Calculated properties

1. CrNb4S8 [P6_3/mmc], neutral Cr-site vacancy, Cr-rich: r2SCAN E_form 2.51 eV
2. AgF4Na [I4/mcm], (112) surface, F-terminated, with 2 F beneath, from the bulk band edges: r2SCAN electron affinity (EA) 7.32 eV
3. CdN8Na4U3 [R-3m], Na-site vacancy, site 9e at 0.5 0 0, in equilibrium with the phases into which the crystal would decompose: r²SCAN with HSE06 band edges defect formation energy at the valence band maximum (q = +3) 2.15 eV, defect formation energy at the valence band maximum (q = +2) 2.18 eV, defect formation energy at the valence band maximum (q = -1) 2.58 eV
4. zinc-blende AsGa, pair made of a S-for-As substitution and an As-site vacancy: r2SCAN (remark: S_As–v_As can rearrange into a lower defect; v_As can rearrange into a lower defect) binding energy for (S_As-V_As)^{••} formed from S_As^{•} + V_As^{•} (positive means attraction) -0.07 eV
5. β-AlBaF5, interstitial H, in the growth that favours it most: r²SCAN with HSE06 band edges formation energy (E_F = E_g/2) 1.25 eV
6. FLaSe [P6_3/mmc], (0001) surface, terminated by a half layer of LaF, with Se beneath, from the bulk band edges: r2SCAN ionisation energy 4.34 eV
7. Al3B4HoO12 [R32], Mg-for-Ho substitution, in the growth that favours it most: r²SCAN with HSE06 band edges (remark: further charges may be stable) defect formation energy at the valence band maximum (q = 0) 1.65 eV, defect formation energy at the valence band maximum (q = -1) 3.03 eV
8. B20 RuSi, Al-for-Si substitution, in the growth that favours it most: r²SCAN with HSE06 band edges defect formation energy at the valence band maximum (q = 0) 0.90 eV, defect formation energy at the valence band maximum (q = -1) 0.91 eV
9. Pb0.733Hg0.267Te [Fm-3m], configurationally random alloy: r²SCAN+rVV10 cell volume per atom 33.5 Å³ per atom
10. BaO12Sr3Ti4 [I4mm], (100) surface, terminated by a half layer of Ti4O8, with BaSr3O4 beneath: r2SCAN vertical relaxation of surface titanium (negative towards the centre of the slab) -0.10 angstrom
11. GeMg2N4Sn [Pmn2_1], (110) surface, GeN-terminated, with MgN beneath, from the bulk band edges: r2SCAN electron affinity (EA) 3.55 eV
12. SSeW [P-3m1], S on the W site, in the growth that favours it most: r²SCAN+rVV10 with HSE06 band edges defect formation energy at the valence band maximum (q = +2) 4.60 eV, defect formation energy at the valence band maximum (q = +1) 4.25 eV, defect formation energy at the valence band maximum (q = 0) 4.00 eV, defect formation energy at the valence band maximum (q = -1) 4.76 eV, defect formation energy at the valence band maximum (q = -2) 6.11 eV
13. CrGaO6Pt [P4_2nm], (110) surface, terminated by 3 O, with Pt2Ga2Cr2O6 beneath: r2SCAN E_vac − E_F 6.51 eV
14. Li8Nb7O24Ta [R3], Mg-for-Li substitution, site 9b at 0.17 0.83 0.33: HSE06 (remark: further charges may be stable) E(+/0) - E_VBM 4.52 eV, E_CBM - E(+/0) 0.61 eV
15. MnO8Pd2Zn2 [C2/m], (100) surface, Zn-terminated, with 4 O beneath, from the bulk band edges: HSE06 ionisation energy 7.77 eV
16. ordered Hf0.2Zr0.8N [I4/m], (110) surface, ZrN-terminated, with ZrN and HfN beneath: r2SCAN vertical relaxation of surface nitrogen (negative towards the centre of the slab) -0.04 angstrom, vertical relaxation of surface zirconium (negative towards the centre of the slab) -0.16 angstrom